Simulation summary

[DFT-r2SCAN] SrFeBi2O6 [R3], +2% uniaxial strain along [0001]: a = 5.745 angstrom, length of lattice vector c = 15.51 angstrom, theoretical density = 7.385 g cm⁻³, mean distance to the closest neighbouring atom = 2.145 angstrom, d_min(Bi–first shell) = 2.210 angstrom, maximum first-shell bond length around bismuth = 2.404 angstrom
[DFT-HSE06] RbKSrCr₂O₈ [R3m], +1.5% (0001) biaxial strain: a = 5.831 angstrom, length of lattice vector c = 21.41 angstrom, theoretical density = 3.511 g cm⁻³, mean distance to the closest neighbouring atom = 1.861 angstrom, d_min(Cr–first shell) = 1.600 angstrom, maximum first-shell bond length around chromium = 1.637 angstrom
[DFT-r2SCAN] MgPt2Al [P4/mmm], +0.5% uniaxial strain along [001]: a = 2.902 angstrom, length of lattice vector c = 7.111 angstrom, theoretical density = 12.24 g cm⁻³, mean distance to the closest neighbouring atom = 2.661 angstrom, d_min(Mg–first shell) = 2.831 angstrom, maximum first-shell bond length around magnesium = 2.902 angstrom
[DFT-HSE06] CaZrO₃ [R3̄c]: a = 5.699 angstrom, length of lattice vector c = 14.01 angstrom, theoretical density = 4.535 g cm⁻³, mean distance to the closest neighbouring atom = 2.132 angstrom [experiment: CaZrO3 (perovskite type, Pnma): density 4.621 g/cm³ (X-ray cell volume)]
[rev-vdW-DF2] ordered VSnS₁.₅Se₂.₅ [P3m1], FM spin arrangement: a = 3.605 angstrom, length of lattice vector c = 23.45 angstrom, theoretical density = 5.226 g cm⁻³, mean distance to the closest neighbouring atom = 2.562 angstrom
[DFT-r2SCAN] Zr₄TaN₄ [I4/m], +3% (001) biaxial strain: a = 7.303 angstrom, length of lattice vector c = 4.573 angstrom, theoretical density = 8.195 g cm⁻³, mean distance to the closest neighbouring atom = 2.274 angstrom, d_min(Ta–first shell) = 2.267 angstrom, maximum first-shell bond length around tantalum = 2.267 angstrom
[DFT-r2SCAN] Zr₂SiC [P6₃/mmc], +0.5% (0001) biaxial strain: a = 3.341 angstrom, length of lattice vector c = 13.51 angstrom, theoretical density = 5.659 g cm⁻³, mean distance to the closest neighbouring atom = 2.450 angstrom, d_min(C–first shell) = 2.319 angstrom, maximum first-shell bond length around carbon = 2.319 angstrom
[DFT-PBEsol] Mg₅Ni₃O₈ [R3̄m], moments aligned in the same direction: a = 5.937 angstrom, length of lattice vector c = 14.36 angstrom, theoretical density = 4.836 g cm⁻³, mean distance to the closest neighbouring atom = 2.084 angstrom
[r2SCAN+D3(BJ)] C6F6 [P21/c]: a = 5.921 angstrom, b lattice parameter = 4.650 angstrom, length of lattice vector c = 10.46 angstrom, theoretical density = 2.168 g cm⁻³, mean distance to the closest neighbouring atom = 1.329 angstrom, angle β between the conventional lattice vectors a and c = 98.17 deg [experiment: C6F6 (phase not stated): density 2.7 g/cm³]
[DFT-r2SCAN] Sr₄CuAuAs₂ [P4/mmm], P4/mmm chemical order, 100% hetero-pairs: a = 5.360 angstrom, length of lattice vector c = 7.574 angstrom, theoretical density = 5.806 g cm⁻³, mean distance to the closest neighbouring atom = 3.280 angstrom
[r2SCAN+D3(BJ)] SnPt₄S₁₀ [C2/m], 4.5 GPa: a = 20.79 angstrom, b lattice parameter = 3.560 angstrom, length of lattice vector c = 7.854 angstrom, theoretical density = 7.621 g cm⁻³, mean distance to the closest neighbouring atom = 2.386 angstrom, d_min(S–first shell) = 2.374 angstrom
[DFT-r2SCAN] CdBiAsO₅ [P1̄], +1.5% (001) biaxial strain: a = 5.575 angstrom, b lattice parameter = 7.096 angstrom, length of lattice vector c = 7.022 angstrom, theoretical density = 6.638 g cm⁻³, mean distance to the closest neighbouring atom = 1.873 angstrom, d_min(O–first shell) = 1.691 angstrom